r²SCAN+rVV10, averaged at 300 K gives Ag₃InF₆ (space group P2₁/c) a ⟨m_h*⟩ of 18.24 m_0.

r²SCAN, averaged at 300 K, over all directions predicts that Li₃Cu₂Al₅S₁₀ (space group P2₁) has a ⟨m_h*⟩ of 6.28 m_0.

r²SCAN+rVV10, averaged at 300 K gives BeAs₂O₆ (space group C2/c) a ⟨m_h*⟩ of 3.18 m_0.

r²SCAN, without spin-orbit coupling, averaged at 300 K, over all directions predicts that Rh₁₅Ir(BO₃)₁₆ (space group R3̄) (remark: or more) has a ⟨m_h*⟩ of 50.00 m_0.